{"formula": "Si3N4 on the polar planes of GaN", "case": "N atom (bonded to 3 Si at 1.70 to 1.78 Å; 1.8 Å from the defect's centre; 3.7 Å into the amorphous Si3N4 from the interface at the N face (000-1) of GaN) at a Si dangling bond (backed by three N) (charge 0; spin moment 1 μB; 5.1 Å into the amorphous Si3N4 from the interface at the N face (000-1) of GaN) in a stack", "xc": "PBEsol ΔSCF on HSE06 geometries", "remark": "atoms' shifts narrowly missed their lab check; one small model of the interface", "N 1s core-level shift in the initial-state approximation, with respect to the same atom in the absence of the defect [eV]": 0.06, "final-state component of the N 1s CLS vs. the same atom in the defect-free cell [eV]": -0.12}
{"formula": "α-cristobalite SiO2(101) with 4.9 single silanols per nm²", "case": "N atom (in C2H7NSSb; bonded to 2 C and Sb; accepting an H bond from O) of the adsorbed product of the step O-Sb(NMe2)2* + H2S → O-Sb(NMe2)(SH)* + HNMe2 (earlier: Sb(NMe2)3 binds at O-H and loses NMe2 as HNMe2), coverage 0.61 per nm²", "xc": "r2SCAN ΔSCF on r2SCAN+rVV10 geometries", "remark": "not checked against measurements; the product may have lower forms", "initial-state part of the N 1s shift (relative to N bonded to 2 C and Sb in gaseous Sb(NMe2)3) [eV]": 1.54}